Simulation summary

r2SCAN+U run on monoclinic F₃LiMn [Pc, no. 7] finished: bulk modulus = 59 GPa
DFT (r2SCAN) run on cubic CoGa₂Ru [Fm3̄m, no. 225] finished: bulk modulus = 186 GPa
r2SCAN+U run on monoclinic F₆FeZn₂ [C2/m, no. 12] finished: bulk modulus = 59 GPa
r2SCAN+rVV10 run on trigonal Cd₂LiTe₄Y [P3m1, no. 156] finished: bulk modulus = 35 GPa
DFT (r2SCAN) run on cubic COs₂Ta₄ [Fd3̄m, no. 227] finished: bulk modulus = 292 GPa
r2SCAN+rVV10 run on zinc-blende HgTe finished: bulk modulus = 43 GPa [experimental value: bulk modulus = 43 GPa (zincblende)]
DFT (r2SCAN) run on orthorhombic MnPt₂Si₂Ti [Pmn2₁, no. 31] finished: bulk modulus = 169 GPa
r2SCAN+D4 run on monoclinic Se₇Ti [P2₁/m, no. 11] finished: bulk modulus = 25 GPa
DFT (r2SCAN) run on tetragonal NOP [I4₁/a, no. 88] finished: bulk modulus = 12 GPa [experimental value: NOP (cristobalite-type, I-42d): bulk modulus = 59.8 GPa (single crystal, 298 K, fourth-order Birch-Murnaghan fit to 55 GPa, single-crystal X-ray diffraction)]
DFT (r2SCAN) run on cubic O₃Os [Pm3̄m, no. 221] finished: bulk modulus = 257 GPa
DFT (r2SCAN) run on monoclinic HfLa₂N₂O₄Ti [P2₁, no. 4] finished: bulk modulus = 184 GPa
DFT (LDA) run on cubic NiThZn₁₂ [Fm3̄c, no. 226] finished: bulk modulus = 124 GPa